Computed values

intermetallic BaCaAu2Bi2 (P-3m1, trigonal)
functional: DFT-r2SCAN
remark: without LO-TO splitting
highest-frequency Γ mode without LO–TO splitting: 173 1/cm

SiCl3 (R-3, rhombohedral)
functional: r2SCAN+D3(BJ)
remark: without LO-TO splitting
highest-frequency Γ mode without LO–TO splitting: 619 1/cm

Ruddlesden-Popper Ba2ZrO4 (I4/mmm, tetragonal), under an applied pressure of 6 GPa
functional: SOGGA
remark: without LO-TO splitting
highest-frequency Γ mode without LO–TO splitting: 582 1/cm

Pb3Ga2O6 (I4/mmm)
functional: DFT-HSE06
remark: without LO-TO splitting
highest-frequency Γ mode without LO–TO splitting: 590 1/cm

ZrPtGa (P63/mmc), +0.75% uniaxial strain along [11-20]
functional: DFT-PBEsol
remark: without LO-TO splitting
highest-frequency Γ mode without LO–TO splitting: 260 1/cm

intermetallic Ag3Al (Cmmm, orthorhombic), lattice parameters set to Zn3Al values
functional: DFT-HSE06
remark: doubtful: it relaxed to a cell whose proportions differ from the given one's by over 8%; without LO-TO splitting
highest-frequency Γ mode without LO–TO splitting: 239 1/cm

intermetallic LuNbAl4 (F-43m, cubic)
functional: PBEsol+U
remark: without LO-TO splitting
highest-frequency Γ mode without LO–TO splitting: 500 1/cm

Cd2GeSiAs4 (I-4, tetragonal)
functional: DFT-PBEsol
remark: without LO-TO splitting
highest-frequency Γ mode without LO–TO splitting: 371 1/cm